Calculated properties

Compound & Symmetry & Case & Functional & Remark & Result \\
\hline
bixbyite diindium trioxide & Ia3̄ & V_O-Ti_In pair, In site type: 6 × O at mean 2.19 Å, spin polarization 1 μB at q = +2 and 0 μB at q = +1, metastable minimum used for q = +1 & DD-r2SCAN & a lower state was found; one charge is never the lowest (negative U); the pair isn't bound at some charges; such values missed their lab check & relaxation energy (charge +2, from the geometry of charge +1) 0.70 eV; Huang Rhys factor (charge +2, from the geometry of charge +1) 32; effective phonon energy (charge +2, along the +2/+1 configuration coordinate) 16 meV; effective phonon energy (charge +1, along the +2/+1 configuration coordinate) 16 meV \\
monoclinic HfO2 & P21/c & Mg on Hf's site next to interstitial H, net spin 1 μB at charge -2 and 0 μB at charge -3, in a metastable form at charge -2 & HSE06 & one charge is never the lowest (negative U); the pair isn't bound at some charges; such values missed their lab check & relaxation energy (charge -2, from the geometry of charge -3) 1.92 eV \\
rhombohedral perovskite lanthanum aluminium oxide & - & Mn_Al center, net magnetization 4 μB (q = 0), 5 μB (q = -1) & DD-r2SCAN & such values missed their lab check & relaxation energy (charge 0, from the geometry of charge -1) 1.45 eV; Huang Rhys factor (charge 0, from the geometry of charge -1) 33; effective phonon energy (charge 0, along the 0/-1 configuration coordinate) 39 meV; relaxation energy (charge -1, from the geometry of charge 0) 1.55 eV; Huang Rhys factor (charge -1, from the geometry of charge 0) 36; effective phonon energy (charge -1, along the 0/-1 configuration coordinate) 39 meV \\
zinc-blende SiGe & - & Oᵢ-Hᵢ pair, ordered compound, not a random alloy, M_tot(q = +1) = 0 μB, M_tot(q = 0) = 1 μB, q = 0 in a local, not global, energy minimum & r²SCAN & one charge is never the lowest (negative U); one charge would lose its carrier to a band; depends on the cell's size; such values missed their lab check & relaxation energy (charge +1, from the geometry of charge 0) 0.02 eV; Huang Rhys factor (charge +1, from the geometry of charge 0) 0.87; effective phonon energy (charge +1, along the +1/0 configuration coordinate) 19 meV; relaxation energy (charge 0, from the geometry of charge +1) 0.01 eV; Huang Rhys factor (charge 0, from the geometry of charge +1) 0.77; effective phonon energy (charge 0, along the +1/0 configuration coordinate) 16 meV \\
tetragonal strontium titanium trioxide & - & Ni_Ti center, net magnetization 1 μB (q = -1), 2 μB (q = -2) & r²SCAN & one charge is never the lowest (negative U); depends on the cell's size; may include a distortion of the host itself; such values missed their lab check & relaxation energy (charge -1, from the geometry of charge -2) 0.88 eV; Huang Rhys factor (charge -1, from the geometry of charge -2) 22; effective phonon energy (charge -1, along the -1/-2 configuration coordinate) 31 meV; relaxation energy (charge -2, from the geometry of charge -1) 1.00 eV; Huang Rhys factor (charge -2, from the geometry of charge -1) 23; effective phonon energy (charge -2, along the -1/-2 configuration coordinate) 35 meV \\
beta-gallium sesquioxide & C2/m & V_Ga-N_O pair, CN(Ga site) = 4 O at 1.84 Å on average, CN(O site) = 3 Ga at 1.91 Å on average, total moment 1 μ_B in the +3 charge state and 0 μ_B in the +2 charge state, using the metastable structure of the +2 charge state & r²SCAN & one charge is never the lowest (negative U); the same atoms are lower as another defect; it has rearranged away from the named sites; from an extrapolated curve; such values missed their lab check & relaxation energy (charge +3, from the geometry of charge +2) 1.85 eV; Huang Rhys factor (charge +3, from the geometry of charge +2) 23 \\
c-boron nitride & - & Si_B center, net magnetization 1 μB (q = 0), 0 μB (q = -1) & HSE06 & one charge is never the lowest (negative U); such values missed their lab check & relaxation energy (charge 0, from the geometry of charge -1) 3.16 eV; Huang Rhys factor (charge 0, from the geometry of charge -1) 31; effective phonon energy (charge 0, along the 0/-1 configuration coordinate) 99 meV; effective phonon energy (charge -1, along the 0/-1 configuration coordinate) 93 meV; emission width at 0 K (hole capture at charge -1) 0.95 eV \\
diamond cubic Si & Fd-3m & Pt on Si's site next to interstitial C, net spin 0 μB at charge 0 and 1 μB at charge -1, in a metastable form at charge -1 & DD-r2SCAN & the same atoms are lower as another defect; the spin is unsure; such values missed their lab check & relaxation energy (charge 0, from the geometry of charge -1) 0.06 eV; Huang Rhys factor (charge 0, from the geometry of charge -1) 2.5; effective phonon energy (charge 0, along the 0/-1 configuration coordinate) 22 meV; relaxation energy (charge -1, from the geometry of charge 0) 0.06 eV; Huang Rhys factor (charge -1, from the geometry of charge 0) 2.5; effective phonon energy (charge -1, along the 0/-1 configuration coordinate) 23 meV \\
CuAu-I ordered InGaAs2 & P-4m2 & Re on Ga's site, net spin 1 μB at charge +1 and 0 μB at charge 0 & r²SCAN & one charge would lose its carrier to a band; such values missed their lab check & relaxation energy (charge +1, from the geometry of charge 0) 0.06 eV; Huang Rhys factor (charge +1, from the geometry of charge 0) 3.1; effective phonon energy (charge +1, along the +1/0 configuration coordinate) 18 meV; relaxation energy (charge 0, from the geometry of charge +1) 0.06 eV; Huang Rhys factor (charge 0, from the geometry of charge +1) 3.1; effective phonon energy (charge 0, along the +1/0 configuration coordinate) 18 meV \\
beta-trisilicon tetranitride & - & Hᵢ-C_N pair, N site type: 3 × Si at mean 1.74 Å, spin polarization 1 μB at q = -1 and 0 μB at q = -2, metastable minimum used for q = -1 & HISS & one charge is never the lowest (negative U); the pair isn't bound at some charges; such values missed their lab check & relaxation energy (charge -1, from the geometry of charge -2) 1.52 eV; relaxation energy (charge -2, from the geometry of charge -1) 3.50 eV \\
wurtzite GaN & P63mc & Li on Ga's site next to interstitial F, net spin 0 μB at charge -1 and 1 μB at charge -2 & HISS & a lower electronic state was found; such values missed their lab check & relaxation energy (charge -1, from the geometry of charge -2) 2.70 eV \\
rutile tin(IV) oxide & - & Ir_Sn center, net magnetization 2 μB (q = +1), 1 μB (q = 0) & r²SCAN & such values missed their lab check & relaxation energy (charge +1, from the geometry of charge 0) 0.61 eV; Huang Rhys factor (charge +1, from the geometry of charge 0) 11; effective phonon energy (charge +1, along the +1/0 configuration coordinate) 47 meV; relaxation energy (charge 0, from the geometry of charge +1) 0.61 eV; Huang Rhys factor (charge 0, from the geometry of charge +1) 11; effective phonon energy (charge 0, along the +1/0 configuration coordinate) 47 meV \\
stibnite diantimony trisulfide & - & W_Sb center, Wyckoff position 4c, coordinated by 5 S at an average distance of 2.70 Å & DD-RSH-CAM & a charge may not be stable; unreliable, as a larger cell changes the relaxation energy greatly & relaxation energy (electron capture at charge +2) 0.28 eV; mean phonon energy (electron capture at charge +2) 32 meV \\
cubic indium monophosphide & F4̄3m & Sb_In center, net magnetization 1 μB (q = +1), 0 μB (q = 0) & r²SCAN & such values missed their lab check & relaxation energy (charge +1, from the geometry of charge 0) 0.17 eV; Huang Rhys factor (charge +1, from the geometry of charge 0) 8.2; effective phonon energy (charge +1, along the +1/0 configuration coordinate) 19 meV; relaxation energy (charge 0, from the geometry of charge +1) 0.17 eV; Huang Rhys factor (charge 0, from the geometry of charge +1) 8.0; effective phonon energy (charge 0, along the +1/0 configuration coordinate) 19 meV \\
alpha-quartz silicon(IV) oxide & - & Bᵢ center, μ_tot(q = 0) = 1 μB, μ_tot(q = -1) = 0 μB, q = -1 in a metastable atomic configuration & DD-r2SCAN & one charge is never the lowest (negative U); a lower electronic state was found; such values missed their lab check & relaxation energy (charge 0, from the geometry of charge -1) 2.78 eV; relaxation energy (charge -1, from the geometry of charge 0) 2.21 eV \\
anatase (titanium(IV) oxide) & - & N_O center, μ_tot(q = +6) = 1 μB, μ_tot(q = +5) = 0 μB, q = +6 in a metastable atomic configuration & DD-r2SCAN & it has rearranged away from the named sites; one charge is never the lowest (negative U); an unsure charge correction; from an extrapolated curve; such values missed their lab check & relaxation energy (charge +5, from the geometry of charge +6) 1.50 eV; Huang Rhys factor (charge +5, from the geometry of charge +6) 28 \\